First-principles data

Within r2SCAN-D4/SMD//B3LYP-D4, the aqueous cleavage of the Si-O bond of Si(CH3)2(OH)-OH (a cluster model of a low-k organosilicate) by OH⁻ (3 further explicit waters, etchant at 1 mol/L, associative path) (remark: this method missed its lab check) is found to have a Δ‡G at 25 °C (greatest increase from the reactants or any preceding local minimum) of 65.1 kJ/mol and a log10 of the Eyring rate constant per bond (s⁻¹) at 25 °C and 1 M etchant of 1.4.
the aqueous oxidation of the Si-H bond of SiH-H on an edge of a ten-atom cage cut from silicon and capped with H, as on a (100) face (a cluster model of silicon) by H2O2 with F⁻ (3 additional explicit water molecules, 1 M preassociated etchant, stepwise oxidation) was studied in PBE0-D3(BJ)/SMD//B3LYP-D4 (remark: this method missed its lab check), where its Δ‡G at 25 °C (greatest increase from the reactants or any preceding local minimum) equals 109.0 kJ/mol and its log10 of the pseudo-first-order Eyring rate constant per bond in s⁻¹ at 25 °C and 1 mol/L preassociated etchant equals -6.3.
Within ωB97M-V/SMD//B3LYP-D4, the aqueous oxidation of the Ge-Si bond of GeH2(SiH3)-SiH3 (a cluster model of SiGe) by H2O2 (2 further explicit waters, etchant at 1 mol/L, multistep oxidation) (remark: this method missed its lab check; ωB97M-V's barriers for Ge and SiGe are far above those from measured etch rates) is found to have a Δ‡G at 25 °C (greatest increase from the reactants or any preceding local minimum) of 140.0 kJ/mol, a log10 of the Eyring rate constant per bond (s⁻¹) at 25 °C and 1 M etchant of -11.7 and a log10 of the bimolecular Eyring rate constant per bond (L mol⁻¹ s⁻¹, 25 °C, dilute limit) of -11.7.
the aqueous cleavage of the Si-O bond of Si(OH)3-OH by water (helped by ethylenediamine) (3 additional explicit water molecules, 1 M etchant, associative pathway, not the lowest path found) was studied in LC-ωPBE-D3(BJ)/SMD//B3LYP-D4 (remark: this method missed its lab check), where its Δ‡G at 25 °C (greatest increase from the reactants or any preceding local minimum) equals 57.5 kJ/mol.
Within DLPNO-CCSD(T)/CBS//B3LYP-D4 plus ωB97M-V/SMD solvation, the cleavage of the Ga–As bond by HF in water for the Ga(OH)₂(H₂O)-AsH₂ cluster model of GaAs (1 additional explicit water molecule(s), 1 M etchant, pathway starting with coordination of the new group to the metal) (remark: this method missed its lab check; the metal has fewer neighbors than in many solids, so may react far more easily than its film; the metal may hold too few waters; ωB97M-V's barriers on metals are below measured ones) is found to have a Δ‡G at 25 °C (greatest increase from the reactants or any preceding local minimum) of 82.2 kJ/mol and a log10 of the Eyring rate constant per bond (s⁻¹) at 25 °C and 1 M etchant of -1.6.
Within LC-ωPBE-D3(BJ)/SMD//B3LYP-D4, the aqueous oxidation of the Ge-Sn bond of GeF3-SnH3 (a cluster model of GeSn) by HO2⁻ (3 further explicit waters, etchant at 1 mol/L, multistep oxidation) (remark: this method missed its lab check; another path, with a much lower barrier, may be taken instead; a lower path may exist) is found to have a Gibbs energy of activation at 25 °C taken as the largest increase from the reactants or any preceding minimum on or off the reaction path of 105.7 kJ/mol and a log10 of the Eyring rate constant per bond (s⁻¹) at 25 °C and 1 M etchant of -5.7.
Within LC-ωPBE-D3(BJ)/SMD//B3LYP-D4, the aqueous oxidation of the Ge-Ge bond of Ge(OH)3-GeH3 (a cluster model of germanium) by H2O2 with HF (3 further explicit waters, etchant at 1 mol/L, its parts already together, an alternative to the lowest path found, multistep oxidation) (remark: this method missed its lab check; rough, as a constrained structure stands in for a saddle; ωB97M-V's barriers for Ge and SiGe are far above those from measured etch rates) is found to have a Δ‡G at 25 °C (greatest increase from the reactants or any preceding local minimum) of 152.8 kJ/mol.
the aqueous cleavage of the Si-N bond of Si(NHSiH3)2(NH2)-NH2 (a cluster model of silicon nitride) by H3PO4 with H3O⁺ (3 further explicit waters, etchant at 1 mol/L, its parts already together, associative path) was studied in LC-ωPBE-D3(BJ)/SMD//B3LYP-D4 (remark: this method missed its lab check; ωB97M-V's Si-N barriers are far below those from measured etch rates), where its Δ‡G at 25 °C (greatest increase from the reactants or any preceding local minimum) equals 31.1 kJ/mol and its log10 of the pseudo-first-order Eyring rate constant per bond in s⁻¹ at 25 °C and 1 mol/L preassociated etchant equals 7.4.
Within ωB97M-V/C-PCM//B3LYP-D4, the aqueous oxidation of the Ge-Ge bond of GeH-Ge at a corner of a ten-atom cage cut from germanium and capped with H, as on a (111) face (a cluster model of germanium) by HO2⁻ (+3 explicit H2O, 1 M etchant, 1-step oxidation, alternative to the lowest route found) (remark: this method missed its lab check; probably too high, as this functional overestimates saddles with a long O-O bond; ωB97M-V's barriers for Ge and SiGe are far above those from measured etch rates) is found to have a Δ‡G at 25 °C (greatest increase from the reactants or any preceding local minimum) of 118.8 kJ/mol.
wet-chemical Si-Ge bond oxidation in SiGe (Si(GeH₃)₂(OH)-GeH₃ cluster) by aqueous H₂O₂ containing NH₃ (3 additional explicit water molecules, 1 M preassociated etchant, stepwise oxidation) was studied in ωB97M-V/C-PCM//B3LYP-D4 (remark: this method missed its lab check; ωB97M-V's barriers for Ge and SiGe are far above those from measured etch rates), where its Δ‡G at 25 °C (greatest increase from the reactants or any preceding local minimum) equals 73.2 kJ/mol and its log10 of the pseudo-first-order Eyring rate constant per bond in s⁻¹ at 25 °C and 1 mol/L preassociated etchant equals 0.0.
Within ωB97M-V/SMD//B3LYP-D4, the aqueous oxidation of the Si-P bond of SiH2(OH)-PH2 (a cluster model of phosphorus-doped silicon) by ClO⁻ (+3 explicit H2O, 1 M etchant, 1-step oxidation, alternative to the lowest route found) (remark: this method missed its lab check; only the oxidant's O transfer was searched, and its Cl transfer may be much faster) is found to have a Δ‡G at 25 °C (greatest increase from the reactants or any preceding local minimum) of 49.9 kJ/mol.
Within PBE0-D3(BJ)/SMD//B3LYP-D4, the water-mediated scission of the Si–O bond in the silicon model cluster SiH(SiH₃)₂–OH in the aqueous phase (3 additional explicit water molecules, pure water, associative pathway, not the lowest one found) (remark: this method missed its lab check) is found to have a Δ‡G at 25 °C (greatest increase from the reactants or any preceding local minimum) of 89.3 kJ/mol.
Mo–O bond cleavage in MoO₂(OH)-OMoO₂OH (a cluster model of MoO₃) by HF₂⁻ in aqueous solution (6 additional explicit water molecules, 1 M etchant, pathway in which the metal first binds the incoming group) was studied in LC-ωPBE-D3(BJ)/SMD//B3LYP-D4 (remark: this method missed its lab check; the metal has fewer neighbors than in many solids, so may react far more easily than its film; the metal may hold too few waters; ωB97M-V's barriers on metals are below measured ones; forms with a further bridge, which can be much lower, were left out), where its Δ‡G at 25 °C (greatest increase from the reactants or any preceding local minimum) equals 29.1 kJ/mol and its log10 of the Eyring rate constant per bond (s⁻¹) at 25 °C and 1 M etchant equals 7.7.
In–As bond cleavage in In(OH)₂(H₂O)-AsH₂ (a cluster model of InAs) by OH⁻ in aqueous solution (1 explicit waters beyond the reactants, c(etchant) = 1 mol/L, hydrolysis) was studied in LC-ωPBE-D3(BJ)/SMD//B3LYP-D4 (remark: this method missed its lab check; the metal has fewer neighbors than in many solids, so may react far more easily than its film; the metal may hold too few waters; with so few waters the barrier may be far off; ωB97M-V's barriers on metals are below measured ones), where its Δ‡G at 25 °C (greatest increase from the reactants or any preceding local minimum) equals 105.4 kJ/mol and its log10 of the Eyring rate constant per bond (s⁻¹) at 25 °C and 1 M etchant equals -5.7.
Within r2SCAN-D4/SMD//B3LYP-D4, the aqueous reaction of HF with Si(NH₂)₂(OH)–NHSiH₃ (a molecular model of silicon nitride) to cleave the Si–N linkage (microsolvated by 2 extra waters, 1 mol/L etchant, associative route) (remark: this method missed its lab check; probably overstates the barrier, as another protonated group would leave first; a deeper minimum may come first, from which it would be higher; ωB97M-V's Si-N barriers are far below those from measured etch rates) is found to have a Δ‡G at 25 °C (greatest increase from the reactants or any preceding local minimum) of 43.5 kJ/mol and a log10 of the Eyring rate constant per bond (s⁻¹) at 25 °C and 1 M etchant of 5.2.
the aqueous cleavage of the Si-O bond of Si(CH3)2-O in the ring Si(CH3)2O(SiH2O) (a cluster model of a low-k organosilicate) by acid hydrolysis with H3O⁺ (microsolvated by 3 extra waters, 1 mol/L etchant, associative route) was studied in DLPNO-CCSD(T)/CBS//B3LYP-D4 plus ωB97M-V/SMD solvation (remark: this method missed its lab check; probably too high, as the hydronium must stay beside the bond), where its Δ‡G at 25 °C (greatest increase from the reactants or any preceding local minimum) equals 53.5 kJ/mol and its log10 of the Eyring rate constant per bond (s⁻¹) at 25 °C and 1 M etchant equals 3.4.